DFT results

We ran r²SCAN+rVV10 on YGaSe2 [R-3m] and found that its Y–Se nearest-neighbor distance is 2.87 Å and its Ga–Se nearest-neighbor distance is 3.07 Å.
When Co2 Ni5 Pd2 [C2/m] is calculated with DFT (r2SCAN), the Co–Ni nearest-neighbor distance is 2.43 Å and the Ni–Pd nearest-neighbor distance is 2.53 Å.
When KCu2AsS3 [P-1] is calculated with DFT (r2SCAN), the Cu–S nearest-neighbor distance is 2.26 Å, the As–S nearest-neighbor distance is 2.28 Å and the K–S nearest-neighbor distance is 3.13 Å.
We ran r²SCAN+rVV10 on Hg5 N4 [C2/m] and found that its shortest N–N bond length is 1.10 Å and its shortest Hg–Hg bond length is 3.12 Å.
We ran DFT (r2SCAN) on Mn1 N3 Sr3 [Cmcm] and found that its Mn–N nearest-neighbor distance is 1.78 Å and its Sr–N nearest-neighbor distance is 2.54 Å.
We ran DFT (r2SCAN) on Cm₂S₃ [Pnma] and found that its dNN(Cm–S) is 2.80 Å.
When Cs2KInH6 [Fm-3m] is calculated with DFT (r2SCAN), the In–H nearest-neighbor distance is 1.96 Å, the K–H nearest-neighbor distance is 2.62 Å and the Cs–H nearest-neighbor distance is 3.26 Å.
When Ag1 O6 Pu1 Ru1 [C2/c] is calculated with DFT (r2SCAN), the Ru–O nearest-neighbor distance is 1.87 Å, the Pu–O nearest-neighbor distance is 1.94 Å and the Ag–O nearest-neighbor distance is 2.16 Å.